| compound | symmetry | theory | volume [Å³/atom] |
|---|---|---|---|
| NbZn | P4/nmm | DFT-r2SCAN | 16.7 |